Q: What does DFT-r2SCAN give for MnB2 (P6/mmm) (+1.6% biaxial strain in the (0001) plane)?
A: The calculated VBM–CBM gap is 0.0 eV.
As measured, unstrained MnB2 (P6/mmm) has a band gap of 0 eV (a metal, no gap).

Task: estimate the optB86b-vdW result for O9Pb3TiZr2 (Pm) (-2% biaxial strain in the (001) plane).
Answer: calculated VBM–CBM gap 2.5 eV

Task: estimate the DFT-PBE result for MoSi8Ti2Zr (C222) (-2.4% uniaxial strain along [001]).
Answer: calculated VBM–CBM gap 0.0 eV

Q: What does HSE06@PBE give for Al2GaInP4 (Pm) (+1.5% uniaxial strain along [010])?
A: The calculated VBM–CBM gap is 2.2 eV.

Q: What does HSE06@PBE give for rutile stannic oxide?
A: The calculated VBM–CBM gap is 2.3 eV.
In experiments on it, the band gap is 3.6 eV (tetragonal).

Task: estimate the HSE06@PBE result for CsLaS2 (R-3m) (+2% biaxial strain in the (0001) plane).
Answer: calculated VBM–CBM gap 3.4 eV

Q: What does DFT (LDA) give for C2HfW (R-3m)?
A: The calculated VBM–CBM gap is 0.0 eV.

Task: estimate the PBE0 result for In4S2SeTe (P3m1).
Answer: calculated VBM–CBM gap 1.7 eV